Simulation summary

We ran DFT (PBE) on a nanosheet of InCr3O4Cl4 (remark: doubtful) and found that its E_vac − E_VBM is 5.65 eV.
We ran DFT-LDA on the (11-20) surface of SnSi2Ge3 (P3m1) (6.0 Å film, hydrogen-capped) and found that its E_vac − E_VBM is 4.80 eV.